Computed values

crystal & case & method & remark & formation energy of the added O (relative to O2 at 0 K, uncorrected) [eV] \\
\hline
ferroelectric o-phase (Pca21) Hf$_{0.5}$Zr$_{0.5}$O$_{2}$ (001) layer between two grounded Ti-terminated TiN (111) contacts & 8 cation planes thick, ordered alloy, rock-salt TiN strained to fit the film, abrupt single-domain model, polarization counted from cubic fluorite, polarized from bottom to top, with one added O atom between cation planes 4 and 5 from the bottom, one per 79 Å², neutral cell & PBEsol on r²SCAN+rVV10 geometries & not checked against measurements; the added atom left the layer that it was put in; the film became distorted at an interface & -4.35 \\